compound, system, theory, remark, result
"(001)-(2×1) surface of Si, clean away from the reaction site", "reaction C2H5* → H* + C2H4(g) (β-hydride elimination; the group's β H atom goes to a surface Si atom that is two bonds from its site) at the two atoms of one dimer (Si-C2H5 and Si-H), in-plane supercell area 2.36 nm²", transition-state theory on RPBE//r2SCAN+rVV10, "not checked against measurements; a state with two lone dangling bonds may have a lower, spin-polarized form", log10 of the rate constant of crossing the barrier in s⁻¹ (400 °C) 0.9; log10 of the rate constant of crossing the barrier in s⁻¹ (600 °C) 3.7; log10 of the rate constant of crossing the barrier in s⁻¹ (800 °C) 5.5; log10 of the rate constant of crossing the barrier in s⁻¹ (1000 °C) 6.8
OH-terminated amorphous SiO2 (4.1 OH/nm²), "reaction O-H* + O-Mg(C5H5)* → (O)2Mg* + CpH (later ligand exchange; following O-H* + MgCp2 → O-Mg(C5H5)* + CpH; the grafted Mg is bonded to one O and one OH of the surface), in-plane supercell area 1.45 nm²", transition-state theory on RPBE//r2SCAN+rVV10, r2SCAN+rVV10 missed its lab check on barriers; one patch of a glass that a learned potential made; the products lie above the transition state, log10 of the rate constant of crossing the barrier in s⁻¹ (100 °C) 5.8; log10 of the rate constant of crossing the barrier in s⁻¹ (200 °C) 7.3; log10 of the rate constant of crossing the barrier in s⁻¹ (300 °C) 8.2; log10 of the rate constant of crossing the barrier in s⁻¹ (400 °C) 8.9
Si(110) surface with its remaining dangling bonds terminated by H, "reaction CH3* + H* → CH4(g) (recombinative desorption) at two bonded surface atoms (Ge-CH3 and Ge-H), in-plane supercell area 1.25 nm²", transition-state theory on HSE06-D3(BJ)//r2SCAN+rVV10 with a CCSD(T) cluster correction, r2SCAN+rVV10 missed its lab check on barriers, "log10 of the rate constant of crossing the barrier in s⁻¹ (from the start of the path, 400 °C) -7.4; log10 of the rate constant of crossing the barrier in s⁻¹ (from the start of the path, 600 °C) -2.5; log10 of the rate constant of crossing the barrier in s⁻¹ (from the start of the path, 800 °C) 0.6; log10 of the rate constant of crossing the barrier in s⁻¹ (from the start of the path, 1000 °C) 2.7"